Computed values

Formula  Symmetry  Functional  Result
Y-Ni compound Y3Ni2  No. 12  r²SCAN, from the Fermi surface  directionally averaged Drude plasma energy 2.77 eV
Ca-Ir-Al compound CaIrAl  No. 63  r2SCAN  atomic volume 20 Å³ per atom
SrMgSi  P4/nmm  r2SCAN  atomic volume 26 Å³ per atom
Hg3Tl  Pm-3m  linear response in r²SCAN  λ_ep (r2SCAN) 1.32